r2SCAN+D4 run on Sb2SeS2 (space group R-3m, #166) finished: crystal density = 5.04 g/cm^3, E_compound − E_competing phases = 78 meV per atom
r2SCAN+U+rVV10 run on Ca2Ni5O12 (space group P-1, #2) finished: crystal density = 4.45 g/cm^3, E_compound − E_competing phases = 74 meV per atom
r2SCAN+rVV10 run on ilmenite-type magnesium metastannate (space group R-3, #148) finished: crystal density = 5.67 g/cm^3, E_compound − E_competing phases = 5 meV per atom, cohesive energy E_c = 5.14 eV per atom
r2SCAN meta-GGA run on SrCu2Ge2 (space group I4/mmm, #139) finished: crystal density = 6.49 g/cm^3, E_compound − E_competing phases = -15 meV per atom, cohesive energy E_c = 3.87 eV per atom, N(E_F) = 0.31 per eV per atom
r2SCAN meta-GGA run on ScNi3Cu2 (space group P6_3mc, #186) finished: crystal density = 7.73 g/cm^3, E_compound − E_competing phases = 33 meV per atom, cohesive energy E_c = 4.53 eV per atom, N(E_F) = 0.81 per eV per atom
r2SCAN meta-GGA run on Pd2Ag5Au5 (space group C2/m, #12) finished: crystal density = 14.21 g/cm^3, E_compound − E_competing phases = 4 meV per atom, cohesive energy E_c = 3.41 eV per atom, N(E_F) = 0.25 per eV per atom
r2SCAN meta-GGA run on LaAcO2 (space group R-3m, #166) finished: crystal density = 9.05 g/cm^3, E_compound − E_competing phases = 137 meV per atom, cohesive energy E_c = 6.20 eV per atom, N(E_F) = 0.43 per eV per atom
r2SCAN meta-GGA run on Al3CrVSiO12 (space group P-1) finished: crystal density = 3.27 g/cm^3, E_compound − E_competing phases = 50 meV per atom, cohesive energy E_c = 5.92 eV per atom
r2SCAN meta-GGA run on InGaS2 (space group I4/mcm) finished: crystal density = 4.40 g/cm^3, cohesive energy E_c = 3.42 eV per atom
r2SCAN meta-GGA run on Cs6Cu12ScTi2Mo2ReTe8Se12S4 (space group Pm, #6) finished: crystal density = 4.97 g/cm^3, E_compound − E_competing phases = 85 meV per atom, cohesive energy E_c = 3.72 eV per atom
r2SCAN meta-GGA run on PbGa2O4 (space group Ama2, #40) finished: crystal density = 6.43 g/cm^3, E_compound − E_competing phases = 1 meV per atom, cohesive energy E_c = 4.68 eV per atom
r2SCAN meta-GGA run on Mn2FeN3 (space group C2/c) finished: crystal density = 5.44 g/cm^3, E_compound − E_competing phases = 34 meV per atom, cohesive energy E_c = 4.66 eV per atom
r2SCAN+rVV10 run on TlRhO2(OH)2 (space group Pc, #7) finished: crystal density = 7.27 g/cm^3, E_compound − E_competing phases = 35 meV per atom, cohesive energy E_c = 4.00 eV per atom
r2SCAN meta-GGA run on Mn4N3 (space group I4/mmm, #139) finished: crystal density = 6.14 g/cm^3, E_compound − E_competing phases = 27 meV per atom, cohesive energy E_c = 4.46 eV per atom, N(E_F) = 0.34 per eV per atom
r2SCAN meta-GGA run on Ag5Fe4Ga3Se12 (space group I-4, #82) finished: crystal density = 5.47 g/cm^3, E_compound − E_competing phases = 45 meV per atom, cohesive energy E_c = 3.40 eV per atom, N(E_F) = 0.27 per eV per atom
r2SCAN+rVV10 run on Na6O2IBr (space group Fm-3m, #225) finished: crystal density = 3.28 g/cm^3, E_compound − E_competing phases = 4 meV per atom, cohesive energy E_c = 3.05 eV per atom
r2SCAN+rVV10 run on SiC2H4F4 (space group P-1, #2) finished: crystal density = 1.83 g/cm^3, E_compound − E_competing phases = 31 meV per atom, cohesive energy E_c = 4.64 eV per atom
r2SCAN+D4 run on GeTe2 (germanium ditelluride) (space group P6_3mc, #186) finished: crystal density = 6.28 g/cm^3, E_compound − E_competing phases = 138 meV per atom, N(E_F) = 0.67 per eV per atom
r2SCAN+rVV10 run on KGaSe2 (space group C2/c, #15) finished: crystal density = 3.96 g/cm^3, E_compound − E_competing phases = -95 meV per atom, cohesive energy E_c = 3.47 eV per atom
r2SCAN meta-GGA run on MnP-type iridium monosilicide (space group Pnma, #62) finished: crystal density = 12.95 g/cm^3, E_compound − E_competing phases = -28 meV per atom, cohesive energy E_c = 6.63 eV per atom, N(E_F) = 0.35 per eV per atom [lab value: density 13.1 g/cm³]
DFT (PBEsol) run on Mo2Si (space group P4/nmm, #129) finished: crystal density = 8.50 g/cm^3, E_compound − E_competing phases = 131 meV per atom, N(E_F) = 0.35 per eV per atom
r2SCAN meta-GGA run on W5Si3 (pentatungsten trisilicide) (space group P4/nmm, #129) finished: crystal density = 14.35 g/cm^3, E_compound − E_competing phases = 24 meV per atom, cohesive energy E_c = 6.88 eV per atom, N(E_F) = 0.31 per eV per atom [lab value: W5Si3 (W5Si3-type, D8m, I4/mcm): density 14.56 g/cm³ (X-ray)]
r2SCAN+rVV10 run on TlGeCl3 (space group Pna21) finished: crystal density = 4.46 g/cm^3, E_compound − E_competing phases = 22 meV per atom, cohesive energy E_c = 3.15 eV per atom
r2SCAN meta-GGA run on KZnScSeS2 (space group Cmc2_1, #36) finished: crystal density = 3.45 g/cm^3, E_compound − E_competing phases = 20 meV per atom, cohesive energy E_c = 4.08 eV per atom
r2SCAN meta-GGA run on Be3Zr2O7 (space group P-42_1m, #113) finished: crystal density = 4.84 g/cm^3, E_compound − E_competing phases = 111 meV per atom, cohesive energy E_c = 6.80 eV per atom
r2SCAN meta-GGA run on La8RuTa7O31N (space group P1, #1) finished: crystal density = 7.56 g/cm^3, E_compound − E_competing phases = 52 meV per atom, cohesive energy E_c = 7.16 eV per atom
r2SCAN meta-GGA run on Sr8Bi3SbO18 (space group P-1, #2) finished: crystal density = 6.34 g/cm^3, E_compound − E_competing phases = 11 meV per atom, cohesive energy E_c = 4.77 eV per atom
r2SCAN meta-GGA run on In4TiRu(BO3)6 (space group P-1, #2) finished: crystal density = 5.28 g/cm^3, cohesive energy E_c = 5.91 eV per atom
r2SCAN meta-GGA run on anti-Ruddlesden-Popper Sr4Sb2O (space group I4/mmm) finished: crystal density = 4.72 g/cm^3, E_compound − E_competing phases = -72 meV per atom, cohesive energy E_c = 3.98 eV per atom
r2SCAN meta-GGA run on CsBaBi2Nb3O12 (space group R32, #155) finished: crystal density = 5.54 g/cm^3, E_compound − E_competing phases = 73 meV per atom, cohesive energy E_c = 5.66 eV per atom
r2SCAN meta-GGA run on UO3 (uranic oxide) (space group Pm-3m, #221) finished: crystal density = 6.69 g/cm^3, E_compound − E_competing phases = 15 meV per atom, cohesive energy E_c = 6.72 eV per atom [lab value: density 6.7 g/cm³ (δ, cubic)]
r2SCAN+rVV10 run on Zn3SiP2Br4 (space group P-4m2, #115) finished: crystal density = 4.14 g/cm^3, cohesive energy E_c = 3.03 eV per atom